First-principles data

a-SiO2 (4.1 OH/nm²), band of the Si-O stretch of OH bonded to Si (mixed with the motion of the slab's own bonds; one mode per cell) at the reacting site after the step O-H* + O-Hf(NEtMe)3* → (O)2Hf(NEtMe)2* + HNEtMe (earlier: Hf(NEtMe)4 binds at O-H and loses NEtMe as HNEtMe), lateral cell size 1.5 nm² / GGA-PBEsol (remark: not checked against measurements; one small patch, and a learned potential made the glass; the product may have lower forms; less sure, as it couples to atoms that were held; rough, from few k-points) / integrated IR absorption intensity per cell, summed over both in-plane polarisations: 490 km/mol